Crystal & Case & Theory & Remark & Result \\
\hline
shorted capacitor of polar (Pca21) Hf0.5Zr0.5O2 (001) on Ti-ended TiN(111) and under Nb-ended NbN(111) & 8 cation planes thick, ordered alloy, rock-salt TiN and rock-salt NbN strained to fit the film, abrupt single-domain model, polarization counted from cubic fluorite, polarized away from the top interface, planes counted from the interface that the polarization points away from & r2SCAN+rVV10 & not checked against measurements; an electrode reconstructed; the film became distorted at an interface & out-of-plane polar cation-anion offset in cation plane 2 0.24 Å; out-of-plane polar cation-anion offset in cation plane 3 0.26 Å; out-of-plane polar cation-anion offset in cation plane 4 0.26 Å; out-of-plane polar cation-anion offset in cation plane 5 0.26 Å; out-of-plane polar cation-anion offset in cation plane 6 0.26 Å; out-of-plane polar cation-anion offset in cation plane 7 0.18 Å \\
zero-bias junction of FE Hf0.5Zr0.5O2(001) (Pca2_1) with Ti-terminated TiN(111) on both sides & 8 cation planes thick, ordered alloy, rock-salt TiN strained to fit the film, abrupt single-domain model, polarization counted from cubic fluorite, with Nb in place of all the outermost cations and 1/2 O added for each outermost cation at its top interface, polarized toward the top interface, planes counted from the interface that the polarization points away from & r2SCAN+rVV10 & not checked against measurements & out-of-plane polar cation-anion offset in cation plane 2 0.29 Å; out-of-plane polar cation-anion offset in cation plane 3 0.30 Å; out-of-plane polar cation-anion offset in cation plane 4 0.30 Å; out-of-plane polar cation-anion offset in cation plane 5 0.30 Å; out-of-plane polar cation-anion offset in cation plane 6 0.30 Å; out-of-plane polar cation-anion offset in cation plane 7 0.30 Å \\
short-circuited W(110)/Hf0.5Zr0.5O2(001)/W(110) capacitor with a polar Pca2_1 film & 8 cation planes thick, ordered alloy, bcc W strained to fit the film, abrupt single-domain model, polarization counted from cubic fluorite, polarized from bottom to top, with one added O atom between cation planes 4 and 5 from the bottom, one per 79 Å², neutral cell, planes counted from the interface that the polarization points away from & r2SCAN+rVV10 & not checked against measurements & out-of-plane polar cation-anion offset in cation plane 2 0.30 Å; out-of-plane polar cation-anion offset in cation plane 3 0.31 Å; out-of-plane polar cation-anion offset in cation plane 4 0.28 Å; out-of-plane polar cation-anion offset in cation plane 5 0.30 Å; out-of-plane polar cation-anion offset in cation plane 6 0.31 Å; out-of-plane polar cation-anion offset in cation plane 7 0.32 Å \\
zero-bias junction of FE Hf0.5Zr0.5O2(001) (Pca2_1) with O-terminated RuO2(100) on both sides & 8 cation planes thick, ordered alloy, rutile RuO2 strained to fit the film, abrupt single-domain model, polarization counted from cubic fluorite, with 1/2 O removed and 1/2 F added for each outermost cation at its top interface, polarized toward the top interface, planes counted from the interface that the polarization points away from & r2SCAN+rVV10 & not checked against measurements; an electrode reconstructed & out-of-plane polar cation-anion offset in cation plane 2 0.16 Å; out-of-plane polar cation-anion offset in cation plane 3 0.21 Å; out-of-plane polar cation-anion offset in cation plane 4 0.22 Å; out-of-plane polar cation-anion offset in cation plane 5 0.22 Å; out-of-plane polar cation-anion offset in cation plane 6 0.22 Å; out-of-plane polar cation-anion offset in cation plane 7 0.22 Å \\
parallel-plate capacitor of wurtzite-type Al0.67Sc0.33N(0001) with both Pt(111) plates grounded & 8 cation planes thick, ordered alloy with zigzag chains of the rarer cation, fcc Pt strained to fit the film, abrupt single-domain model, with 1 N removed and 1 O added for each outermost cation at its top interface, polarized away from the top interface, planes counted from the interface that the polarization points away from & r2SCAN+rVV10 & not checked against measurements & out-of-plane polar cation-anion offset in cation plane 2 0.52 Å; out-of-plane polar cation-anion offset in cation plane 3 0.53 Å; out-of-plane polar cation-anion offset in cation plane 4 0.52 Å; out-of-plane polar cation-anion offset in cation plane 5 0.52 Å; out-of-plane polar cation-anion offset in cation plane 6 0.52 Å; out-of-plane polar cation-anion offset in cation plane 7 0.52 Å \\
a shorted capacitor of polar (Pca21) Hf0.5Zr0.5O2 (111) between Rh(111) electrodes & 6 cation planes thick, ordered alloy, fcc Rh strained to fit the film, abrupt single-domain model, polarization counted from cubic fluorite, with 1/2 O removed for each outermost cation at its top interface, polarized away from the top interface, planes counted from the interface that the polarization points away from & r2SCAN+rVV10 & not checked against measurements & out-of-plane polar cation-anion offset in cation plane 2 0.18 Å; out-of-plane polar cation-anion offset in cation plane 3 0.19 Å; out-of-plane polar cation-anion offset in cation plane 4 0.19 Å; out-of-plane polar cation-anion offset in cation plane 5 0.18 Å; out-of-plane polar cation-anion offset in cation plane 6 0.24 Å \\